Calculated properties

L12 Pt3Ti, zirconium on the platinum site, 8.33% Zr / OFR2 / density of states within about 0.4 eV of the Fermi energy 0.734 states/eV per atom
MoTiC (I41md), tungsten on the molybdenum site, 1 in 10 / HISS / density of states within about 0.4 eV of the Fermi energy 0.423 states/eV per atom
InSb-IV (Cmcm) / rev-vdW-DF2 / density of states within about 0.4 eV of the Fermi energy 0.360 states/eV per atom
AlGa4Y (Pmma), neutral aluminum interstitial, 48-atom cell / r2SCAN / density of states within about 0.4 eV of the Fermi energy 0.333 states/eV per atom
Pt3Co (Pm-3m), gallium on the platinum site, 16.7% Ga / HISS / density of states within about 0.4 eV of the Fermi energy 0.274 states/eV per atom / spin polarization P close to the Fermi level -2.54 % / total magnetic moment per cell 6.257 μB / maximum spin magnetic moment on a single atom 2.605 μB
Pt4GeSi (P4/mmm) / HSEsol / density of states within about 0.4 eV of the Fermi energy 0.208 states/eV per atom
GaTi4C2S (P-6m2), zinc on the gallium site, 1 in 4 / TASK / density of states within about 0.4 eV of the Fermi energy 0.334 states/eV per atom
V3S4 (P63/m), tin on the vanadium site, 1 in 12 / PBEsol / density of states within about 0.4 eV of the Fermi energy 0.581 states/eV per atom
Ir2Mo5Ti (P-4m2), neutral vacancy on the iridium sublattice, 32-atom cell / PBEsol / density of states within about 0.4 eV of the Fermi energy 0.990 states/eV per atom
Pt2Nb (Immm) / optB88-vdW / density of states within about 0.4 eV of the Fermi energy 0.570 states/eV per atom
TiSbP3 (Pm) / r2SCAN / density of states within about 0.4 eV of the Fermi energy 0.467 states/eV per atom / isotropic shear modulus μ (Hill approximation) 30.08 GPa / Young's modulus (Voigt–Reuss–Hill average) 81.19 GPa / highest phonon frequency at q = 0 for the cell used in the calculation 354.6 cm-1 / ν (Hill average) 0.349 / longitudinal sound speed in the polycrystalline material 5.307 km s⁻¹
L10 CuAu (P4/mmm), silver on the gold site, 6.25% Ag / HSE06 / density of states within about 0.4 eV of the Fermi energy 0.218 states/eV per atom
Al2CuNi3Ti2 (P3m1), silver on the nickel site (next to 3 Al, 1 Cu, 3 Ni and 4 Ti), 1 in 12 / HISS / density of states within about 0.4 eV of the Fermi energy 0.331 states/eV per atom
Fe11Si5 (Pm-3m), germanium on the silicon site (site 2 of 3), 1 in 10 / optB86b-vdW / density of states within about 0.4 eV of the Fermi energy 0.788 states/eV per atom / total magnetic moment per cell 24.08 μB / maximum spin magnetic moment on a single atom 2.540 μB
GaTaSc (P4/nmm), tin on the gallium site, 1 in 8 / HSEsol / density of states within about 0.4 eV of the Fermi energy 0.392 states/eV per atom
A15 W, silver substitutional (14-fold site), 12.5% Ag / r2SCAN / density of states within about 0.4 eV of the Fermi energy 0.635 states/eV per atom
Pt2TiMgSr (I-4m2), calcium on the magnesium site, 1 in 5 / r²SCAN+D3(BJ)-ATM / density of states within about 0.4 eV of the Fermi energy 0.813 states/eV per atom
Zn2AuLaSi (C2), germanium on the silicon site, 1 in 5 / r2SCAN / density of states within about 0.4 eV of the Fermi energy 0.343 states/eV per atom
ordered Zr0.75Ti0.25N (I4/mmm), neutral vacancy on the zirconium sublattice (site 1 of 2), 32-atom cell / HISS / density of states within about 0.4 eV of the Fermi energy 0.263 states/eV per atom
Pt6NbAl8 (Cm), middle pair / r²SCAN+SOC / density of states within about 0.4 eV of the Fermi energy 0.261 states/eV per atom
Ru2EuP2 (I4/mmm), osmium on the ruthenium site, 1 in 10 / PBEsol / density of states within about 0.4 eV of the Fermi energy 1.222 states/eV per atom / spin polarization P close to the Fermi level 71.90 % / total magnetic moment per cell 33.8 μB / maximum spin magnetic moment on a single atom 6.676 μB
SnPd2Sc2 (R-3m), neutral scandium-on-palladium antisite defect, 35-atom cell / HSE12s / density of states within about 0.4 eV of the Fermi energy 0.382 states/eV per atom
AuRu2Y3 (P4/mmm), copper on the gold site, 1 in 4 / r2SCAN / density of states within about 0.4 eV of the Fermi energy 0.489 states/eV per atom
BiInPt5 (P4/mmm), neutral vacancy on the platinum sublattice (10-fold site), 28-atom cell / WC / density of states within about 0.4 eV of the Fermi energy 0.419 states/eV per atom